formula, space group, method, result
NaLiThBr6, #163, r²SCAN+rVV10, volume 30.8 Å³ per atom
LaMgCuGa2, #119, DFT-r2SCAN, resistivity times mean free path along worst axis 16.1 ×10⁻¹⁶ Ω m²
MoPd2Zn, #123, DFT-r2SCAN, plasma frequency 3.67 eV; rms Fermi velocity 4.66 ×10⁵ m/s; resistivity times mean free path 19.5 ×10⁻¹⁶ Ω m²; lowest plasma frequency 3.58 eV; highest plasma frequency 3.71 eV; resistivity times mean free path along best axis 17.6 ×10⁻¹⁶ Ω m²
K2UTeO7, #14, DFT-r2SCAN, elastic constant (C11) 91.8 GPa; elastic constant (C12) 53.7 GPa; elastic constant (C13) 40.3 GPa; elastic constant (C22) 97.5 GPa; elastic constant (C23) 54.1 GPa; elastic constant (C33) 113 GPa
TlFeVSe3, #11, DFT-r2SCAN, electron density of states mass 7.9 m_e; effective density of conduction states at 300 K 5.5e+20 per cm³; distance to the next conduction band of its spin 0.00 eV; hole mass 3.2 m_e; hole density of states mass 7.4 m_e; effective density of valence states at 300 K 5.1e+20 per cm³
Cs2LiEuBr6, Fm-3m, r²SCAN+rVV10, bulk over shear modulus 1.99; longitudinal sound speed 2.84 km/s; transverse sound speed 1.56 km/s; mean sound speed 1.74 km/s; Debye temperature 160 K; minimum lattice thermal conductivity 0.32 W/(m K)
K2MoO3(C2O4)·H2O, P21/c, r²SCAN+U+rVV10, volume 13.3 Å³ per atom
Y2SbSe, #59, r²SCAN+rVV10, mean Bader charge (Y) 1.72 e; mean Bader charge (Sb) -1.84 e; mean Bader charge (Se) -1.60 e